{"formula": "amorphous InGaZnO4 (cooled at 270 K/ps)", "case": "O atom (bonded to 1 In and 3 Zn; 3.24 Å from the defect) at an O vacancy (charge 0; the missing O was bonded to 2 Ga and 1 Zn; nearest metals Zn at 1.6 Å, Ga at 1.8 Å, Ga at 1.8 Å, Zn at 3.2 Å and In at 3.4 Å)", "xc": "r2SCAN meta-GGA", "remark": "such values missed their lab check; a learned potential made the glass", "oxygen-17 quadrupolar coupling C_Q [MHz]": 1.52, "quadrupolar asymmetry parameter ηQ": 0.88}